Calculated properties

Compound  Symmetry  System  Functional  Remark  Result  experimental value
O<sub>3</sub>S<sub>2</sub>Sc<sub>4</sub>Se  C2  -  DFT-PBE  -  E<sub>f</sub> -2.4 eV per atom  -
AlCu<sub>4</sub>In<sub>3</sub>O<sub>8</sub>  P2/m  -  DFT-PBEsol  doubtful  average ε<sub>∞</sub> 5.504; directionally averaged long-wavelength refractive index 2.346  -
HfN<sub>3</sub>Zr<sub>2</sub>  I4/mmm  -  SevenNet-l3i5 (machine-learned potential)  without LO-TO splitting  highest optical phonon frequency at Γ 497 1/cm  -
IrSn<sub>2</sub>  Fm-3m  (111) surface, 7.3 Å thin film  DFT (LDA)  -  theoretical band gap E<sub>g</sub> 0.0 eV  bulk IrSn2 (Fm-3m): band gap = 0 eV (a metal, no gap)
In6PAs5  C222  neutral As vacancy (site 3 of 3), 24-atom cell, from the pure elements  DFT-PBEsol  doubtful: it includes the strain energy of another functional's geometry  formation enthalpy 2.1 eV  -
ThSc3  Pm-3m  -  PET-MAD-S 1.6 (machine-learned potential)  -  E<sub>f</sub> 0.0 eV per atom  -
ordered Cd<sub>0.5</sub>Hg<sub>0.5</sub>Se  P3m1  neutral point defect V<sub>Se</sub> (next to 3 Cd and 1 Hg), 36-atom supercell, referenced to the pure elements  PET-OMAD-S+D3(BJ) (machine-learned potential)  -  formation enthalpy 2.0 eV  -
Co<sub>3</sub>IrW<sub>2</sub>  R-3m  -  DFT-PBEsol  -  density of states within about 0.4 eV of the Fermi energy 1.373 states/eV per atom; DOS spin polarization near E<sub>F</sub> -21.12 %; largest single-site spin moment (m<sub>max</sub>) 0.645 Bohr magnetons  -
GeSeSnTe  R3m  -  MS2  -  electron band mass 0.34 m0  -
ferroelectric lithium niobate  R3c  (11-20) surface, 10.3 Å thin film  DFT-PBE  -  E<sub>vac</sub> − E<sub>VBM</sub> 6.9 eV  -
D023 titanium trialuminide  I4/mmm  (100) surface, 9.7 Å thin film  DFT-PBE  -  density of states within about 0.2 eV of the Fermi energy 0.492 states/eV per atom  -
IrPt<sub>3</sub>  Pm-3m  -  DFT-PBE  -  average volume per atom 15 Å3/atom  -
hexagonal close-packed zinc  -  (0001) surface, 4.9 Å thin film  DFT-PBE  -  density of states within about 0.2 eV of the Fermi energy 0.293 states/eV per atom  -
As<sub>2</sub>Mg<sub>2</sub>Sr  P-3m1  point defect In<sub>Mg</sub>, -3% biaxial strain in the (0001) plane (indexed on the ordered cell), 25% In doping  WC  doubtful: the moment doesn't fit the electron count, so bands are partly filled on this k-mesh  net magnetic moment of the simulation cell (spin only) 0.511 Bohr magnetons; largest single-site spin moment (m<sub>max</sub>) 0.075 Bohr magnetons  -
C<sub>4</sub>Ti<sub>3</sub>W  R-3m  (11-20) surface, 7.6 Å thin film  DFT-PBEsol  -  vacuum work function 4.1 eV  -
Cu<sub>7</sub>Ni  Fm-3m  neutral point defect V<sub>Ni</sub>, 32-atom host supercell  DFT-PBEsol  -  density of states within about 0.4 eV of the Fermi energy 0.385 states/eV per atom  -
Bi3SbTe6  Cm  sheet, 2 layers  r2SCAN+rVV10  doubtful  E<sub>vac</sub> − E<sub>VBM</sub> 5.2 eV  -
B2 cesium iodide  -  (110) surface, 12.7 Å thin film  DFT-r2SCAN  -  E<sub>vac</sub> − E<sub>VBM</sub> 5.2 eV  CsI (Pm-3m): ionisation energy = 6.4 eV (photoemission threshold)
copper(I) sulfate  Fddd  freestanding sheet, 3-layer  PBE0+D3(BJ)-ATM  -  theoretical band gap E<sub>g</sub> 4.0 eV  -
rhombohedral GeSe  R3m  sheet, 1 layer  DFT-PBE  -  reciprocal of the direction-averaged inverse hole effective mass 1.642 m0  -
L12 Fe3Pt  Pm-3m  (111) surface, 8.6 Å film  vdW-DF-cx  -  density of states within about 0.2 eV of the Fermi energy 1.200 states/eV per atom; DOS spin polarization near E<sub>F</sub> -77.60 %; largest single-site spin moment (m<sub>max</sub>) 2.897 Bohr magnetons  -
CaCuP  P6<sub>3</sub>/mmc  point defect Mg<sub>Cu</sub>, 1/8 substitution  DFT-r2SCAN  -  energy of substitution 1.1 eV  -
In2GaSb3  P3m1  -  AM05  -  average volume per atom 33 Å3/atom  -
Na2AgCuI4  P-42m  -  PBE+D3  -  average volume per atom 37 Å3/atom  -